{"compound": "Ga₂SbTeSe₃", "space_group": "Cm", "method": "PBEsol", "remark": "doubtful: the cell and its end members may not have kept one structure", "energy of mixing from Ga2SbSe4 and Ga2SbTe4 in the I4/m structure [meV/atom]": -4.554}